{"formula": "anatase TiO2:Gd,H (1 Gd replacing Ti, 1 interstitial H, 8-formula-unit cell)", "case": "lowest arrangement found, stress-free, space group P1", "xc": "r2SCAN+rVV10", "remark": "not checked against measurements", "average bond length dav of Ti [Å]": 1.940, "Ti effective coordination number": 5.7, "average bond length dav of Gd [Å]": 2.246, "Gd effective coordination number": 5.8, "average bond length dav of H [Å]": 0.974, "H effective coordination number": 1}
{"formula": "(Ga, Sb) co-doped rutile TiO2 with 1 Ga and 1 Sb on Ti sites in 8 formula units", "case": "lowest arrangement found, stress-free, space group Imm2", "xc": "r2SCAN+rVV10", "remark": "not checked against measurements", "average bond length dav of Ti [Å]": 1.952, "minimum bond length around Ti [Å]": 1.861, "Ti effective coordination number": 5.9, "maximum displacement of titanium atoms from their ideal sites [Å]": 0.13, "average bond length dav of Sb [Å]": 1.978, "minimum bond length around Sb [Å]": 1.974}
{"formula": "rutile-type TiO2", "case": "(001) film clamped to the lattice of SnO2, space group I-4", "xc": "r2SCAN+rVV10", "remark": "not checked against measurements", "average bond length dav of Ti [Å]": 1.950, "minimum bond length around Ti [Å]": 1.862, "Ti effective coordination number": 5.4, "maximum displacement of titanium atoms from their ideal sites [Å]": 0.17, "maximum displacement of oxygen atoms from their ideal sites [Å]": 0.03}